GGA-PBE run on In2Al3SbAs4 (Cm) finished: volume = 26.9 Å³/atom